Computed values

V$_2$Pt$_3$Zn (P4/mmm, No. 123) by LDA -> atomic volume 13.5 A^3/atom